[r²SCAN+rVV10] ZrSSe (Se-Zr-S from the bottom) on ZrS2 bilayer as its top layer slides from the AbC AcB into the AbC BaC stacking, stacking notation starts at the bottom, capitals mark anions, common in-plane lattice imposed on the layers (remark: not checked against measurements): E_bind in the AbC AcB configuration = 16.29 meV/Å², sliding barrier per cell (AbC AcB start) = 13.31 meV per unit cell, interlayer sliding barrier per area (AbC AcB start) = 1.121 meV/Å², sliding barrier per cell (AbC BaC start) = 11.26 meV per unit cell, ideal interlayer shear strength for sliding from AbC AcB stacking = 255 MPa
[r²SCAN on HSE06 geometries] wurtzite AlN [P63mc], Ge on Al's site next to Ti on Al's site, charge -1, spin 1/2, about Cs symmetry, nucleus: Ti with 4 N at 1.88 to 2.20 Å and 1 Ge at 2.62 Å, part of the defect and with the most spin (remark: transition-metal guests' couplings missed their lab check; much of the isotropic part may be the PAW potential's error; the orbital term is left out, and may be large; in a test radical the isotropic part was over 25% off the all-electron value): ⁴⁷Ti Fermi contact term a_iso = 17.0 MHz
[r²SCAN on HSE06 geometries] Ge-I, H in an interstitial position (H_i), at the measured lattice, charge 0, spin 1/2, about D3d symmetry, nucleus: Ge with 4 Ge at 2.44 to 2.45 Å, 7.66 Å from the atom with the most spin, mean of 6 alike (remark: this charge is never the stable one; probably depends on the cell's size): N↑ − N↓ in the atom's Voronoi cell = 0.008 electrons
[rev-vdW-DF2//r²SCAN+rVV10] initially bare TiN(100), after adsorbing 2.8 I per nm², removal of one surface atom as TiI(g), 0.71 nm² cell (remark: not checked against measurements; an upper bound): E_rem, lowest value among the sites found, any ligands sourced from the surface = 8.20 eV
[r²SCAN on r²SCAN+rVV10 geometries] clean (110) surface of tungsten, C atom (bonded to 2 H and 2 C; C-C 1.52 Å) of intact adsorbed BuSH, areal coverage of 0.88 per square nanometer (remark: at best metastable, as a reacted form is lower): ground-state Bader charge of C = 0.07 e
[rev-vdW-DF2//r²SCAN+rVV10] hydroxylated β-Ga2O3(010), with 5.8 terminal OH and 5.8 bridging OH per nm², reaction O-H* + Sn(OMe)4 → O-Sn(OMe)3* + MeOH (first ligand exchange), 1.37 nm² cell (remark: r2SCAN+rVV10 missed its lab check on barriers; a higher saddle may lie on the way; other bonds change too): transition-state energy relative to the adsorbed state = 1.30 eV
[HSE06 ΔSCF on r²SCAN+rVV10 geometries] bare α-Al2O3(0001), O atom (bonded to W, and to Al of the surface) of intact adsorbed WOCl4, coverage 0.73 per nm² (remark: not checked against measurements; partly dissociated, with a bond stretched by over 18%; at best metastable, as a reacted form is lower; a bond of the surface opens; less sure, as electrons probably drifted into a level that the hole pulls down): O 1s binding energy shift relative to O bonded to W in gas-phase WOCl4 = -1.33 eV
[LAK on r²SCAN geometries] InGaZnO4 in the amorphous phase, O atom (bonded to 2 In and 1 Ga; 3.06 Å from the defect) at an O vacancy with one H 3.5 Å away (charge -1; as H on metal; the missing O was bonded to 3 In and 1 Ga; the metals nearest to the vacant site are In at 1.6 Å, In at 1.8 Å, In at 2.2 Å, Zn at 3.5 Å and Ga at 3.6 Å) (remark: such values missed their lab check; a learned potential made the glass; metals trap two of the electrons, and in HSE06 such forms are almost never as stable as charge +1): ¹⁷O quadrupole coupling C_Q (eQV_zz/h) = 4.19 MHz
[r²SCAN on r²SCAN+rVV10 geometries] Mo(110), with half a layer of O in threefold hollows (2×1), C atom (in C8H21N2Si; bonded to 3 H and C; one of 4 alike) of reacted SiH2(NEt2)2 (split into C8H21N2Si (on O) and H (on Mo)), coverage 0.55 per nm² (remark: other products may be lower): ground-state Bader charge of C = -0.01 e, full span of initial-state C 1s XPS shifts within the set of like atoms (highest − lowest) = 0.12 eV
[optB88-vdW//rev-vdW-DF2] CCCC adsorbed on Sc/Si-terminated ScSi(010) (axes c < a < b) (remark: the same calculation in rev-vdW-DF2 missed its lab check): ΔE_form (ref. CH4(g) and H2(g)) = 6.47 eV
[r²SCAN ΔSCF on HSE06 geometries] Al2O3 on InGaZn4O7 (both amorphous), In atom (bonded to 4 O at 2.02 to 2.14 Å and 1 F at 2.10 Å; bonded to the added F; 2.7 Å into the amorphous InGaZn4O7 from the interface) at an O vacancy with added F (charge +1; 1.0 Å into the amorphous InGaZn4O7 from the interface) in a stack (remark: atoms' shifts narrowly missed their lab check; one small model of the interface; includes a wider rearrangement of the stack): In 3d core-electron binding energy shift (ΔCEBE), zeroed at the interior average of the amorphous InGaZn4O7 film without the defect = 0.54 eV
[optB88-vdW on rev-vdW-DF2 geometries] adsorbate-free rutile-type SnO2(110), ordered monolayer of the thiol C10H5F17S (R-SH → RS* + H*, R = 1H,1H,2H,2H-perfluorodecyl, H* on a surface anion), molecular coverage 2.33 nm⁻², 1 per periodic cell (remark: this kind of calculation missed its lab check; sensitive to the slab's thickness; such changes were mostly too negative): ΔΦ (vacuum level shift, no band bending) = -0.05 eV